{"compound": "C10H10CuN4O6", "space_group": "P21/c", "method": "r2SCAN+rVV10", "Cu atomic magnetic moment μ(Cu) [μB]": 0.67}
{"compound": "SrPuO4", "space_group": "C2/m", "method": "r2SCAN meta-GGA", "Pu atomic magnetic moment μ(Pu) [μB]": 1.99}